{"formula": "interstitial B at the Σ3 (112)[1-10] symmetric tilt grain boundary in fluorite CoSi2", "case": "0.96 solute atoms per nm²", "xc": "DFT (r2SCAN)", "remark": "not checked against measurements", "segregation energy from the same sort of site in bulk CoSi2 (negative if bound) (most stable site) [eV]": -1.50}